DFT results

According to TASK on r2SCAN geometries, Al-substituted Si3Ge (P-4m2, 1.56% of Ge atoms replaced, dopant density 1.9×10²⁰ cm⁻³) (periodically doped ordered alloy, neutral impurities, r2SCAN cell parameters from before doping, excluding SOC) (remark: not checked against measurements) has an energy of the conduction valley at 0.33 of the way from Γ to Z relative to the band edge (undoped host) of 0.254 eV and a change on doping in the energy of the conduction valley at 0.33 of the way from Γ to Z relative to the band edge of -0.007 eV.
According to r2SCAN+rVV10, adjacent Se vacancies in the same plane of free-standing monolayer 1T-PtSe2 (remark: such values missed their lab check) has a transition level above valence band (+1/0) of 0.22 eV, a transition level below conduction band (+1/0) of 1.35 eV, a transition level relative to the vacuum level (+1/0) of -5.73 eV, a transition level above valence band (0/-1) of 1.45 eV, a transition level below conduction band (0/-1) of 0.12 eV and a transition level relative to the vacuum level (0/-1) of -4.50 eV.
At the HSE06 hybrid DFT level, MgIn3 [Pm-3m, cubic] (remark: not checked against measurements) shows a Fermi surface area summed over both spins of 32.4 Å⁻², a mean Fermi velocity of 16.2 ×10⁵ m/s and a density of states at the Fermi level of 0.313 states/(eV atom).
At the rev-vdW-DF2 on r2SCAN+rVV10 geometries level, one Mo atom on free-standing monolayer 1H-MoSe2 with a vacancy of one Mo and three of its Se neighbours (cut from the upper face) (remark: the same calculation in r2SCAN+rVV10 missed its lab check) shows a binding energy (at its deepest site, against the free atom, positive if bound) of 7.13 eV and an energy relative to an adatom on the pristine sheet (at its deepest site) of -6.02 eV.
At the ωB97M-V//ωB97X-D3(BJ) level, the gas-phase reaction Si(CH3)3(N(CH3)2) + Si(NH2)(OSiH3)3 → Si(CH3)3(NH2) + Si(OSiH3)3(N(CH3)2) (second reactant: a molecular model of an amino group on oxide; surface modeled: silicon oxynitride) shows a Eckart tunneling factor at the highest transition state (100 °C) of 1, a Eckart tunneling factor at the highest transition state (200 °C) of 1, a Eckart tunneling factor at the highest transition state (300 °C) of 1 and a Eckart tunneling factor at the highest transition state (400 °C) of 1.
At the ωB97M-V//ωB97X-D3(BJ) level, gaseous InH2(SMe2) (name: (dimethyl sulfide)dihydridoindium) (remark: not checked against measurements) shows an adiabatic ionization energy of 5.55 eV.
According to LC-ωPBE-D3(BJ)/SMD//B3LYP-D4, the aqueous cleavage of the Si-Si bond of SiH(OSiH3)2-SiH3 (a cluster model of silicon's native oxide) by F⁻ (1 M etchant, 3 more waters treated explicitly, associative channel, distinct from the lowest-lying path found) (remark: this method missed its lab check; rough, as a constrained structure stands in for a saddle) has a Gibbs energy barrier at 25 °C (largest rise from the reactants or any minimum reached first) of 73.6 kJ/mol.
According to harmonic transition-state theory on optB88-vdW//rev-vdW-DF2, *TaF5 + *SiI3 → *TaF4 + *SiFI3 on Si-terminated TaSi2(10-12) (remark: the same calculation in rev-vdW-DF2 missed its lab check on barriers; further bonds break past the saddle) has a log10 of the forward rate constant in s⁻¹ (200 °C, per site at unit coverages) of 5.3, a log10 of the forward rate constant in s⁻¹ (300 °C, per site at unit coverages) of 6.5, a log10 of the forward rate constant in s⁻¹ (400 °C, per site at unit coverages) of 7.4 and a log10 of the backward rate constant in s⁻¹ (300 °C, per site at unit coverages) of 11.9.